Simulation summary

Formula, Symmetry, Functional, Volume per atom [A^3/atom]
orthorhombic ordered In0.5Ga0.5P0.5As0.5, Pmm2, PET-OMAD-S+D3(BJ) (machine-learned potential), 23.3